{"compound": "amorphous SiO2 with 4.1 OH per nm²", "system": "reaction [C2H3O2]* + HfCpCl3 → Cl* + [C2H3O2]Hf(C5H5)Cl2 (HfCpCl3 = trichloro(cyclopentadienyl)hafnium) at a full inhibitor layer of acetic acid (bound by AcOH + OH* → C2H3O2* + H2O; 3.4 per nm²), 1.45 nm² cell, gas at 10 Pa", "method": "transition-state theory on rev-vdW-DF2//r²SCAN+rVV10", "remark": "not checked against measurements; an unconfirmed saddle; one patch of a glass that a learned potential made; the slab has a lower form; with estimated vibrations", "log10 of the net rate per site in s⁻¹ at 150 °C, ignoring competing reactions": -7.3, "log10 of the net rate per site in s⁻¹ at 250 °C, ignoring competing reactions": -6.4, "log10 of the net rate per site in s⁻¹ at 350 °C, ignoring competing reactions": -5.8}